DFT results

DFT (r2SCAN) predicts that CaSn3 on Cd2SeTe(001) has an interface energy per unit area of -0.86 J/m².
r²SCAN+rVV10 with HSE06 band edges predicts that Ta3AlC2(0001) [P6_3/mmc] deposited on MgTiO3(01-12) [R-3] (remark: this method failed a lab check: a barrier's change between two metals on one substrate) has an Ec − EF at the interface of 0.85 eV and an EF − Ev at the interface of 4.41 eV.